Compound, Symmetry, Functional, Formation energy [eV/atom]
Mn2VSe4, C2/m, r2SCAN meta-GGA, -0.88